DFT results

Q: What does LDA give for Ta₂Se₃S (P3m1, no. 156) (remark: doubtful: it includes the strain energy of another functional's geometry)?
A: The energy of mixing from TaSe2 and TaS2 in the P-3m1 structure is 2.925 meV/atom.